We ran the RPA on a reaction (on r2SCAN's orbitals) on Mo5Ge3 (I4/mcm, No. 140) and found that its energy released on reaction with solid S (RPA) is 1.36 eV per S atom.
We ran the RPA on a reaction (on r2SCAN's orbitals) on A15 Mo3Os (Pm-3n, No. 223) and found that its energy released on reaction with solid S (RPA) is 1.45 eV per S atom.
We ran the RPA on a reaction (on r2SCAN's orbitals, with some energies from r2SCAN) on MgCuAs (P4/nmm, No. 129) (remark: with the correction of another form of a product) and found that its energy released on reaction with solid S (RPA) is 2.18 eV per S atom.
When FeCo4 (I4/m, No. 87) is calculated with the RPA on a reaction (on r2SCAN's orbitals), the energy released on reaction with solid S (RPA) is 0.92 eV per S atom.